DFT results

compound  case  method  remark  isotropic ¹⁷O hyperfine constant a_iso [MHz]  ¹⁷O HFC tensor principal value of least magnitude [MHz]  ¹⁷O HFC tensor principal value of intermediate magnitude [MHz]  principal value of A(¹⁷O) with the largest magnitude [MHz]
a-InGaZnO4 (low density, 5.24 g/cc)  O atom (neighbours In at 2.10 Å (which has 4 O), In at 2.12 Å (5 O), In at 2.16 Å (5 O); 2.36 Å from the defect) at interstitial H (charge 0; as H on metal; nearest metals In at 2.3 Å, Ga at 3.1 Å, In at 3.1 Å, Zn at 3.2 Å and In at 3.2 Å)  HSE06 on r2SCAN geometries  a learned potential made the glass; this form is never the stable one in HSE06  -23.2  -13.2  -13.4  -42.9